Simulation summary

Ag<sub>2</sub>PtF<sub>8</sub> (No. 12) | r2SCAN meta-GGA | magnetization M 0.0 μB/atom